According to rev-vdW-DF2, MoOCl4 on NH-terminated TiN(111), with 1 ML NH in the next-layer N sites (coverage 1.08 per nm², intact) (remark: not checked against measurements; an idealized termination) has an E_ad (negative values indicate attraction to the surface) of -2.35 eV. At the rev-vdW-DF2 level, CH3NC(CH3)NCH2 adsorbed on the Ru (10-11) facet (remark: this method missed its lab check) shows an adsorption energy, with more negative values meaning stronger binding of -3.80 eV and a formation energy E_f with respect to gaseous CH4, NH3 and H2 of 2.34 eV. According to rev-vdW-DF2, CO adsorbed on Rh(111) precovered with 6.0 CO per nm² (1.01 nm² cell) (remark: this method missed its lab check on clean surfaces) has an adsorption energy, with more negative values meaning stronger binding of -1.90 eV and a weakening of adsorption relative to the clean surface (positive if weaker) of 0.20 eV. According to r²SCAN+rVV10, the SiH3Cl adsorption complex on OH-covered amorphous SiO2, with 4.1 OH groups/nm² (coverage 0.69 per nm², intact) (remark: this method missed its lab check; one small patch, and a learned potential made the glass; the surface is metastable, as it has a lower form) has an E_ad (negative values indicate attraction to the surface) of -0.55 eV. According to rev-vdW-DF2//r²SCAN+rVV10, H2O adsorbed on Si(110), with one H on each top Si atom (coverage 0.80 per nm², intact) (remark: not checked against measurements) has an E_ad (negative values indicate attraction to the surface) of -0.12 eV. At the HSE06-D3//r²SCAN+rVV10 level, Mo(CO)6 adsorbate on monoclinic HfO2(001) bearing 7.6 bridging F per nm² from fluorination (coverage 0.95 per nm², intact) (remark: not checked against measurements; one of several forms of this termination; the surface is metastable, as it has a lower form) shows an E_ad (negative values indicate attraction to the surface) of -1.01 eV. According to r²SCAN+rVV10, the HCOOH + bare rutile SnO2(110) system (coverage 0.78 per nm², intact) (remark: depends on the slab's thickness; at best metastable, as a reacted form is lower in r2SCAN+rVV10) has an E_ad (negative values indicate attraction to the surface) of -1.47 eV. At the HSE06-D3//r²SCAN+rVV10 level, hexane adsorbed on hydroxylated α-Al2O3(0001), with 15.3 bridging OH per nm² (coverage 0.73 per nm², intact) (remark: not checked against measurements) shows an E_ad (negative values indicate attraction to the surface) of -0.67 eV.